Calculated properties

## Na2Ba12Ni7O27 (space group P321)
r2SCAN results
modulus of elasticity in shear: 48 GPa
Young's modulus of elasticity: 126 GPa

## anhydrous carnotite (KUVO6)
r2SCAN+rVV10 results
modulus of elasticity in shear: 22 GPa
Young's modulus of elasticity: 55 GPa

## Cr2ReC (space group R-3m)
r2SCAN results
modulus of elasticity in shear: 139 GPa
Young's modulus of elasticity: 357 GPa

## hexagonal Zr2Nb5WFe11 (space group P-6m2, #187)
r2SCAN results
modulus of elasticity in shear: 86 GPa
Young's modulus of elasticity: 218 GPa

## monoclinic TaOI2Br (space group Cm, #8)
r2SCAN+rVV10 results
modulus of elasticity in shear: 16 GPa
Young's modulus of elasticity: 39 GPa

## tetragonal Cs3FeI5 (space group I4/mcm, #140)
r2SCAN+U+rVV10 results
modulus of elasticity in shear: 7 GPa
Young's modulus of elasticity: 17 GPa

## triclinic Na2Hg2O2(O2) (space group P-1, #2)
r2SCAN results
modulus of elasticity in shear: 15 GPa
Young's modulus of elasticity: 41 GPa

## monoclinic NbVSb4 (space group Cm, #8)
r2SCAN results
modulus of elasticity in shear: 70 GPa
Young's modulus of elasticity: 167 GPa

## cubic Cu2CdMn3O8 (space group P4332, #212)
r2SCAN+rVV10 results
modulus of elasticity in shear: 61 GPa
Young's modulus of elasticity: 163 GPa

## monoclinic V2O5 (space group P21/m, #11)
r2SCAN+U+rVV10 results
modulus of elasticity in shear: 27 GPa
Young's modulus of elasticity: 67 GPa

## tetragonal Sr3Lu2Fe2Nb2As2N6S (space group I4mm, #107)
r2SCAN results
modulus of elasticity in shear: 56 GPa
Young's modulus of elasticity: 142 GPa

## hexagonal SrO (space group P63/mmc, #194)
r2SCAN results
modulus of elasticity in shear: 49 GPa
Young's modulus of elasticity: 124 GPa
experimental value: SrO (Fm-3m): shear modulus 58.7 GPa (300 K, Hill average of single-crystal elastic constants); SrO (cubic, Fm-3m): Young's modulus 143 GPa (polycrystal, 293 K, isotropic average from single-crystal data)